Simulation summary

| Formula | Space group | Case | Functional | Result |
|---|---|---|---|---|
| CsCl-type RhGa | - | - | PBEsol+DMFT | highest long-lived on-site d-electron moment in the paramagnetic (PM) phase 0.040 μ_B; largest instantaneous d-shell moment m<sub>inst</sub> 1.173 μ_B; m*/m<sub>band</sub> 1.084 |
| V2Pt9Ag | P4/mmm | Au substituting for Pt (site 1 of 4), 1 in 18 | PBEsol+DMFT | highest long-lived on-site d-electron moment in the paramagnetic (PM) phase 0.741 μ_B; largest instantaneous d-shell moment m<sub>inst</sub> 1.978 μ_B |
| Co<sub>4</sub>Ni | Immm, #71 | - | PBEsol+DMFT | highest long-lived on-site d-electron moment in the paramagnetic (PM) phase 0.798 μ_B; largest instantaneous d-shell moment m<sub>inst</sub> 1.615 μ_B; m*/m<sub>band</sub> 2.169 |
| WCoGe | P31m, #157 | - | PBEsol+DMFT | highest long-lived on-site d-electron moment in the paramagnetic (PM) phase 0.320 μ_B; largest instantaneous d-shell moment m<sub>inst</sub> 1.434 μ_B |